Calculated properties

DFT (PBEsol) run on ZrTiPdPtSi2 [I2_12_12_1, #24] finished: average electron effective mass = 0.54 m_e
TASK run on Pb6S3Se2Te [P3m1, #156] finished: average electron effective mass = 0.41 m_e